Computed values

## bare Si(111), with adatoms and rest atoms (2×2), one impact of a neutral 50 eV Ar atom, incident at 0° to the surface normal, trajectory 1.28 Å and 1.35 Å from two Si atoms at depths of 1.3 Å and 1.8 Å below the top respectively, 0 K slab
r²SCAN results
remark: not checked against measurements; not converged with the k-mesh; one trajectory, not a mean
lasting energy change (of the relaxed slab holding the Ar and whatever left it, at rest, over the untouched slab and the free projectile): 13.06 eV